Calculated properties

With r²SCAN on r²SCAN+rVV10 geometries, we obtain for a Si atom (bonded to 2 H and 2 N) of intact adsorbed SiH2(NMe2)2 on amorphous HfO2 with a surface OH density of 6.7 nm⁻² (surface coverage 0.84 nm⁻²) (remark: one small patch, and a learned potential made the glass) a ground-state Bader charge of Si of 2.84 e, a Bader charge on core-ionised Si, counting the hole's positive charge of 2.37 e and an extra electrons in the adsorbate's Bader volumes with the core hole relative to the ground state (overestimate of charge transfer) of 0.11.
Calculations on zirconium substituting for silicon adjacent to a fluorine interstitial defect in alpha-quartz SiO2 (charge 0, spin 1/2, about C1 symmetry, nucleus: Si with 4 O at 1.60 to 1.67 Å, 1.67 Å from the atom with the most spin) with hybrid DFT (HSE06) (remark: the isotropic part lacks core polarization) yield a ²⁹Si A-tensor principal component of least magnitude of 19.0 MHz, a median-magnitude eigenvalue of A(²⁹Si) of 21.8 MHz and a largest-magnitude principal value of the ²⁹Si hyperfine tensor of 21.9 MHz.
With rev-vdW-DF2, we obtain for (CH3)3CNH2* dissociation to CH3C(CH2)(CH3)NH2* + H* on NH/Ru(0001) with 7.9 NH species/nm² (cell cross-section 1.02 nm^2) a TS C···H distance (bond cleavage) of 1.55 angstrom, an imaginary frequency of the transition state (magnitude, rigid slab) of 859 cm^-1, a net Bader charge of the adsorbate at the transition state of -0.12 e and an E_ZPE(TS) − E_ZPE(IS) of -0.16 eV.
Calculations on carbon substituting for oxygen adjacent to yttrium substituting for zirconium in monoclinic ZrO2 in P21/c (charge +2, spin 1/2, on the O site with 3 Zr at a mean 2.09 Å, about C1 symmetry, nucleus: O with 1 C at 1.40 Å and 3 Zr at 2.24 to 2.57 Å, 1.4 Å from the atom with the most spin) with hybrid DFT (HSE06) yield a local p-channel spin population (PAW-sphere projection) of 0.052 electrons.
Calculations on Be on Ga's site next to a vacancy of Ga in wurtzite GaN in P63mc (net spin 1 μB at charge +1 and 0 μB at charge 0, in a metastable form at charge 0) with DFT (r2SCAN) (remark: the same atoms are lower as another defect; a lower electronic state was found; such values missed their lab check) yield an emission FWHM at 0 K for electron capture in charge state +1 of 0.39 eV and a FWHM at 0 K of the luminescence from hole capture by a centre of charge 0 of 0.38 eV.
Calculations on P on C's site next to vanadium (V, which isn't a vacancy) on Si's site in 4H-SiC in P63mc (4H polytype, charge +1, spin 1/2, on the quasi-cubic site of C and the quasi-cubic site of Si, about Cs symmetry, nucleus: C with 3 Si at 1.87 to 1.91 Å and 1 V at 1.89 Å, 1.89 Å from the atom with the most spin) with DD-PBE0 on HSE06 geometries yield an A_iso(¹³C) of -15.1 MHz, a b(¹³C) (where A∥ = a + 2b) of -1.86 MHz and a ∫(ρ↑ − ρ↓) dV over the atom's Voronoi cell of -0.040 electrons.
Calculations on the reaction CH2CHCH* + O* → CHCHCH* + OH* on Rh(100) with optB88-vdW//rev-vdW-DF2 (remark: the same calculation in rev-vdW-DF2 missed its lab check; a lower path, on which other bonds change too, may exist) yield an E_act vs. separately adsorbed reactants of 1.33 eV.
Calculations on an In atom (bonded to 5 O; 3.75 Å from the defect) at an O vacancy with one H 2.5 Å away (charge -1; as H on metal; the missing O was bonded to 4 In; the metals nearest to the vacant site are In at 1.6 Å, In at 1.9 Å, In at 2.4 Å, In at 2.6 Å and Zn at 3.6 Å) in indium zinc oxide (amorphous, 2 In per 1 Zn) with LAK on r²SCAN geometries (remark: such values missed their lab check, which had only other elements; a learned potential made the glass; it may ionize in a larger cell; metals trap two of the electrons, and in HSE06 such forms are almost never as stable as charge +1; the sign means little, as η is near 1) yield a ¹¹⁵In nuclear quadrupole coupling constant (C_Q) of 161 MHz.
Calculations on a recoiling O atom in InGaZnO4 (layered, Ga/Zn-ordered structure, axes b < a < c, bonded to 1 Ga and 3 In, 182-atom cell at 0 K, kicked along [1 -0.25 -0.31], 65° from pointing at a bonded neighbour, on a line that passes 0.7 Å from the O atom 4.5 Å ahead) with r²SCAN molecular dynamics yield a maximum excursion d_max of the primary knock-on atom (PKA) following a recoil of 11.9 eV of 2.88 angstrom and a maximum excursion d_max of the primary knock-on atom (PKA) following a recoil of 14.3 eV of 4.13 angstrom.
Calculations on the band of the Si-H stretch of SiH bonded to three Si (4 modes per cell) beside the reacting site before the step GeCl4(g) → GeCl3* + Cl* (at two bonded surface atoms (bare Si and bare Si)) on otherwise H-covered Si(110) (1.3 nm² cell) with rev-vdW-DF2 yield an intensity-weighted band centre (harmonic) of 2064 cm^-1.
Calculations on nitrogen substituting for oxygen adjacent to a vacant oxygen site in sapphire (Al2O3) (net magnetization 0 μB (q = +1), 1 μB (q = 0)) with HISS (remark: such values missed their lab check) yield an E_em^vert (e⁻ capture, initial q = +1) of 3.03 eV, a vertical optical ionization energy, electron to the conduction band, initial charge state 0 of 6.26 eV, a vertical emission energy for radiative hole capture at charge state 0 of 3.19 eV and a vertical optical ionization energy, hole to the valence band, initial charge state +1 of 6.42 eV.
Calculations on the reaction ZnEt2 → ZnEt* + Et* (dissociative adsorption) on monolayer MoS2, with one top S in 16 missing (periodic surface cell, 1.40 nm²) with r²SCAN+rVV10 (remark: not checked against measurements; a structure isn't fully relaxed) yield an overall reaction energy, from the separated reactants to the product of 0.47 eV.